{"formula": "Mn2Fe3F13 (manganese iron fluoride)", "sg": "No. 65", "case": "(010) face", "xc": "r2SCAN+U", "surface energy γ [J/m2]": 0.4}
{"formula": "VNiB (vanadium nickel boride)", "sg": "No. 189", "case": "double counting: fixed, bands: pbesol, kelvin: 600", "xc": "PBEsol+DMFT at 600 K with a fixed double counting, paramagnetic", "gap in the paramagnetic DMFT spectral function [eV]": 0.0, "correlation-induced mass enhancement calculated with DMFT": 1.28, "DMFT-calculated electronic heat capacity coefficient per f.u. [mJ/(mol K²)]": 3.7, "largest long-lived local moment of the paramagnet along a single axis from dynamical mean-field theory [μ_B]": 0.20, "max. local √⟨m_z²⟩ (DMFT) [μ_B]": 1.83}